Computed values

Q: What does DFT (r2SCAN) give for CoCuSn2(10-10) surface (No. 164) (10.3 Å thick layer)?
A: The mean distance to the closest neighbouring atom is 2.536 Å, the slab thickness between the outermost nuclei is 8.925 Å and the shortest interatomic distance is 2.513 Å.

Task: estimate the hybrid DFT (HSE06) result for the (100) surface of ScSeS (P-1) (3.7 Å film).
Answer: mean distance to the closest neighbouring atom 2.383 Å, slab thickness between the outermost nuclei 2.526 Å and shortest interatomic distance 2.355 Å

Task: estimate the DFT (PBEsol) result for HfAgZn(11-20) surface (No. 187) (6.8 Å thick layer).
Answer: mean distance to the closest neighbouring atom 2.730 Å, slab thickness between the outermost nuclei 4.741 Å and shortest interatomic distance 2.650 Å

Task: estimate the DFT (r2SCAN) result for SrCaSi4(11-20) surface (No. 164) (7.8 Å thick layer).
Answer: mean distance to the closest neighbouring atom 2.668 Å, slab thickness between the outermost nuclei 6.632 Å and shortest interatomic distance 2.320 Å